Formula & Functional & Remark & lg(k∞/s⁻¹) at T = 200 °C & lg(k∞/s⁻¹) at T = 300 °C \\
\hline
the gas-phase reaction ZnMe(OEt) → ZnHMe + MeCHO & transition-state theory on r2SCAN-D4//PBE0-D3(BJ) & not checked against measurements & -1.1 & 1.5 \\